La4BiSe3 in I4/mmm | r2SCAN+rVV10 (remark: metallic, and in good metals electrons carry most of the heat) | bulk over shear modulus 1.97 | longitudinal sound speed 4.08 km/s | transverse sound speed 2.25 km/s | mean sound speed 2.50 km/s | Debye temperature 239 K | minimum lattice thermal conductivity 0.49 W/(m K)
CaY12Co6 in Im-3 | r²SCAN (remark: metallic, and in good metals electrons carry most of the heat) | bulk over shear modulus 1.95 | longitudinal sound speed 3.71 km/s | transverse sound speed 2.05 km/s | mean sound speed 2.28 km/s | Debye temperature 230 K | minimum lattice thermal conductivity 0.50 W/(m K)
Sn3TeSe2 in P-3m1 | r2SCAN+rVV10 (remark: metallic, and in good metals electrons carry most of the heat) | bulk over shear modulus 1.63 | longitudinal sound speed 3.91 km/s | transverse sound speed 2.27 km/s | mean sound speed 2.52 km/s | Debye temperature 246 K | minimum lattice thermal conductivity 0.51 W/(m K)
YFeAl3 in Pnma | r²SCAN (remark: metallic, and in good metals electrons carry most of the heat) | bulk over shear modulus 1.41 | longitudinal sound speed 6.39 km/s | transverse sound speed 3.86 km/s | mean sound speed 4.27 km/s | Debye temperature 485 K | minimum lattice thermal conductivity 1.1 W/(m K)